DFT results

Formula & Symmetry & System & Theory & Remark & Result \\
\hline
ordered Ge0.4Sn0.6S0.8Se1.2 & P3m1, no. 156 & - & r2SCAN+D3(BJ) & - & D_calc 5.185 g/cm³; average nearest-neighbor distance ⟨dNN⟩ 2.590 angstrom; a-axis lattice constant 3.669 angstrom; cell length c 30.31 angstrom; mean distance between the germanium site and the 6 closest atoms 2.535 angstrom \\
ordered Sc0.25Ga0.25Al0.5N & Cmmm, no. 65 & (100) in-plane biaxial strain of +2% & B3PW91 & - & calculated lowest direct bandgap 3.900 eV \\
FeNb2 & P-3m1, no. 164 & same cell size and shape as Nb2Ru & DFT-PBEsol & - & magnetic moment per atom 0.23 μB per atom \\
FeRbSe2 & C2/c, no. 15 & (010) in-plane biaxial strain of +1.6% & hybrid DFT (HSE06) & - & magnetic moment per atom 0.00 μB per atom \\
In3AlP3As & Cm & - & DFT-PBEsol & - & heat of formation -0.28 eV atom⁻¹ \\
Fe2Ga2S5 & P-3m1 & +1.2% uniaxial strain along [11-20] & r2SCAN+rVV10 & not the ground state & largest atomic spin magnetic moment 3.568 Bohr magnetons; strain energy 0.230 meV atom⁻¹; stress along the uniaxial loading direction (positive for tension) 1.077 GPa \\
ordered Cd0.25Zn0.75O & P-4m2, no. 115 & - & MACE-MPA-0+D3(BJ) (machine-learned potential) & without LO-TO splitting & highest Γ-point phonon frequency 525 cm^-1 \\
Zn2PBr & I-42d, no. 122 & - & RS-DDH & - & calculated energy band gap 2.98 eV \\
ZnCuRhY & F-43m, no. 216 & - & r2SCAN+D3(BJ) & - & atomic volume 16.3 Å^3/atom \\
Cs2TiSe3 & Cmcm & +1% biaxial strain in the (010) plane & DFT (r2SCAN) & - & lowest q = 0 optical phonon frequency ν_opt (minus sign if imaginary) 33.19 cm^-1 \\
ordered In0.75Ga0.25Se0.75S0.25 & R3m, no. 160 & - & mTASK & - & calculated lowest direct bandgap 1.766 eV \\
InAlRaTe4 & I222, no. 23 & +2.4% uniaxial deformation along [100], cell otherwise fixed & r2SCAN+rVV10 & - & strain energy 3.834 meV atom⁻¹; stress along the uniaxial loading direction (positive for tension) 1.333 GPa \\
Ti3Ta2C2N3 & P3m1, no. 156 & - & AM05 & - & magnetic moment per atom 0.00 μB per atom \\
BeGaAlSe4 & I-4 & -0.8% biaxial strain in the (001) plane & hybrid DFT (HSE06) & - & perpendicular strain ε⊥ along the (001) normal 0.718 % \\
HfPtNiIn & F-43m & - & hybrid DFT (HSE06) & - & heat of formation -0.74 eV atom⁻¹ \\
LaYCN2O2 & P3m1 & - & vdW-DF-cx & - & calculated lowest direct bandgap 3.915 eV \\